r²SCAN+rVV10 predicts that the KLaO2(10-14)/GeAsSe(001) interface has a separation work of 0.358 J/m², a minimum interfacial distance of 3.29 Å and an interface dipole of -0.699 eV.